Computed values

When simple cubic elemental tin is calculated with GGA-PBEsol, the density of states within about 0.4 eV of the Fermi energy is 0.551 states/eV per atom and the highest Gamma-point phonon wavenumber of the calculated cell is 118.9 1/cm. When Nb4WSi in P4/mcc is calculated with GGA-PBE, the density of states within about 0.4 eV of the Fermi energy is 1.056 states/eV per atom. We ran SCAN on IrMn in P4/mmm, no. 123 (ε_biax = -2.4% in the (001) plane) and found that its density of states within about 0.4 eV of the Fermi energy is 0.954 states/eV per atom, its largest on-site spin moment is 2.858 μB, its strain energy is 18.27 meV atom⁻¹ and its average in-plane stress (tensile positive) is -10.15 GPa. When W3Nb3Co7 in R3m, no. 160 is calculated with LAK, the density of states within about 0.4 eV of the Fermi energy is 1.070 states/eV per atom. When Ca3FeN3 in P6_3/m, no. 176 (ε_biax = +1% in the (0001) plane) is calculated with r²SCAN, the density of states within about 0.4 eV of the Fermi energy is 0.221 states/eV per atom and the largest on-site spin moment is 2.065 μB. When Ti2CoNiGe2 in Pmn2_1, no. 31 (+2.4% biaxial (001) strain at constant perpendicular cell length) is calculated with r²SCAN, the density of states within about 0.4 eV of the Fermi energy is 0.704 states/eV per atom. When W3HfS8 in P-6m2 is calculated with GGA-PBE, the density of states within about 0.4 eV of the Fermi energy is 0.099 states/eV per atom. When HfMoN2 in P-6 (+1% uniaxial strain along [0001]) is calculated with GGA-PBEsol, the density of states within about 0.4 eV of the Fermi energy is 0.194 states/eV per atom, the strain energy is 1.844 meV atom⁻¹ and the uniaxial stress σ (positive in tension) is 5.257 GPa. When W2CrO9 in P4/mmm, no. 123 is calculated with GGA-PBEsol, the density of states within about 0.4 eV of the Fermi energy is 0.340 states/eV per atom, the near-EF spin polarization is -11.68 % and the largest on-site spin moment is 0.129 μB. When Ta2WReS8 in Pmm2, no. 25 (ε_biax = -1% in the (010) plane) is calculated with PBE+D3(BJ), the density of states within about 0.4 eV of the Fermi energy is 0.221 states/eV per atom, the strain energy is 3.314 meV atom⁻¹ and the average in-plane stress (tensile positive) is -2.860 GPa. We ran GGA-PBEsol on Ti2AlO4 in Fd-3m, no. 227 (at p = 6 GPa) and found that its density of states within about 0.4 eV of the Fermi energy is 0.470 states/eV per atom. We ran PBE+D3(BJ) on W2MoReS8 in P-6m2, no. 187 (+2% biaxial (0001) strain at constant perpendicular cell length) and found that its density of states within about 0.4 eV of the Fermi energy is 0.270 states/eV per atom, its strain energy is 8.534 meV atom⁻¹ and its average in-plane stress (tensile positive) is 3.995 GPa.